HfGeS4 in I41/a
functional: r²SCAN
hole eff. mass (directional harmonic avg.): 0.631 mₑ